At the r2SCAN+U+rVV10 level, trigonal TlCuMn₂Cl₈ (P3̄) shows a magnetic moment on the copper atom of -0.71 μ_B and a magnetic moment on the manganese atom of 4.16 μ_B.
At the r2SCAN+rVV10 level, triclinic TlNp₂Br₈ (P1̄) shows a magnetic moment on the neptunium atom of 3.40 μ_B.
At the r2SCAN+rVV10 level, Na2GaPuBr6 (R3) shows a magnetic moment on the plutonium atom of 4.80 μ_B.
At the DFT (r2SCAN) level, orthorhombic ZrFe₆Ga₆ (Immm) shows a magnetic moment on the zirconium atom of -0.16 μ_B.
According to r2SCAN+U, rhombohedral K₂NiPt₃O₆ (R3̄m) has a magnetic moment on the nickel atom of 1.68 μ_B, a magnetic moment on the platinum atom of 0.37 μ_B and a magnetic moment on the oxygen atom of 0.12 μ_B.
According to r2SCAN+U, Fr2NaPuCl6 (Fm-3m) has a magnetic moment on the plutonium atom of 4.70 μ_B.
According to r2SCAN+rVV10, Rb4Ce3MnS8 (R-3m) has a magnetic moment on the manganese atom of 4.51 μ_B.
According to r2SCAN+U, monoclinic CoPtCrO₆ (C2/c) has a magnetic moment on the cobalt atom of 2.93 μ_B, a magnetic moment on the platinum atom of 0.25 μ_B and a magnetic moment on the chromium atom of -1.84 μ_B.